Crystal	Symmetry	Case	Functional	Calculated bandgap [eV]
BaFe2O6Sr	P4/mmm	+2.25% shear deformation between [001] and [100]	HSE06 hybrid DFT	0.00